Computed values

When a Ge dangling bond (backed by three Ge) near the interface of HfO2 on Ge(001) (0.7 Å into the Ge from interface 2, the lower (001) face of Ge against HfO2, total charge 0, reaction: Ge-H + HF → Ge-F + H2) is calculated with RPBE + transition-state theory with a kT/h prefactor (remark: one path at one site in one model; an end point may not be fully relaxed; more than one step, with one saddle converged; HSE06 and r2SCAN have different tops; not checked against measurements), the log10 k_−1 (k_−1 in s⁻¹, reverse step, ZPE-corrected) at 125 °C is -3.2 and the log10 k_−1 (k_−1 in s⁻¹, reverse step, ZPE-corrected) at 400 °C is 3.6.
When a Si dangling bond (backed by two Si and one Ge, a centre of the Pb family) near the interface of SiO2 on Si0.5Ge0.5(001) strained to Si (0.9 Å into the Si0.5Ge0.5 from interface 1, total charge 0, reaction: Si-H + HF → Si-F + H2) is calculated with HISS + transition-state theory with a kT/h prefactor (remark: one path at one site in one model; the products have a lower arrangement; not checked against measurements), the log10 k_−1 (k_−1 in s⁻¹, reverse step, ZPE-corrected) at 125 °C is -13.7 and the log10 k_−1 (k_−1 in s⁻¹, reverse step, ZPE-corrected) at 400 °C is -2.6.
When a Si dangling bond backed by two O and one Si near the SiO₂/Si(111) interface (1.4 Å into the amorphous SiO2 from interface 1, total charge +1, reaction: Si-H → bare Si + H in a nearby bond) is calculated with HISS + transition-state theory with a kT/h prefactor (remark: one path at one site in one model; the same calculation in HSE06 missed its lab check), the log10 k_−1 (k_−1 in s⁻¹, reverse step, ZPE-corrected) at 125 °C is 6.4 and the log10 k_−1 (k_−1 in s⁻¹, reverse step, ZPE-corrected) at 400 °C is 9.3.
We ran HSE06 + transition-state theory with a kT/h prefactor on a regular aluminum–oxygen bond near the interface of Al₂O₃ on As-terminated In₀.₅Ga₀.₅As(001) (1.0 Å into the amorphous Al2O3 from interface 1, the upper As-terminated (001) face of In0.5Ga0.5As against Al2O3, total charge 0, reaction: Al-O + HCl → Al-Cl + H-O) (remark: one path at one site in one model; the bonds that change differ from those named; an end point may not be fully relaxed; more than one step, with one saddle converged; not checked against measurements) and found that its log10 k_−1 (k_−1 in s⁻¹, reverse step, ZPE-corrected) at 125 °C is -10.3 and its log10 k_−1 (k_−1 in s⁻¹, reverse step, ZPE-corrected) at 400 °C is -0.6.